| compound | space group | system | functional | E(ε) − E(0) [meV/atom] | mean biaxial stress (tension positive) [GPa] |
|---|---|---|---|---|---|
| In6As5Sb | P3m1 | under biaxial strain of -1.5% in the (11-20) plane | GGA-PBEsol | 3.932 | -1.497 |